Simulation summary

Crystal	Symmetry	Theory	Remark	Mean electron effective mass [m_e]
K₆OPo₂	P3̄m1	r²SCAN+D3(BJ)-ATM	-	0.25
Zr₃TiS₅Se₃	P3m1	HSE06 hybrid DFT	-	0.65
SnCdPbS₃	P3m1	DFT (PBEsol)	doubtful	0.26
InGeS3	C2/m	optB86b-vdW	-	0.30
Sr3Zn3BiAs2H3	R3	MGGAC	-	0.33
Pb₂Cd₂SeS₃	C2	GLLB-SC	-	0.19
Y₄TeSe₃At₄	Cm	rev-vdW-DF2	doubtful	0.89
Zn2SnGeN4	Pc	r2SCAN meta-GGA	-	0.14
BiMgSbF₁₂	P1	r²SCAN+rVV10	-	1.42
ZnCaCl₄	I4₁/a	DFT (PBEsol)	-	0.40
Na2CaHfTe4	P2/m	HISS+SOC	doubtful	0.42
K₄RbF₅	C2/m	HSE06 hybrid DFT	-	0.53
PtSnS₃Se	Cm	r²SCAN+rVV10	-	0.46
BaAuNaSe₂	P2/c	r2SCAN meta-GGA	-	0.47
Cs₂AsNO₆	Pmm2	DFT (PBEsol)	-	0.83
CuCa₂O₂Br	R3̄m	LDA+U	-	0.59
K₆O₂S	P3̄1m	DFT (PBEsol)	-	0.38
ScSb₂InO₆	R3	HLE17	-	0.86
AlNaP₂Se₆	C2	r²SCAN+D3(BJ)	-	0.34
ThCs₂Rb₂O₄	C2/m	DFT (PBEsol)	-	0.49
PbNa₂Cl₆	P3̄m1	DFT (PBEsol)	doubtful: two programs disagree under PBEsol	0.58
Ga₃AlSi₂O₁₀	Pnn2	DFT (PBEsol)	-	0.38
MgCd₄S₄Se	R3m	SG4	-	0.13
OsBeSi	I4mm	LAK	-	0.53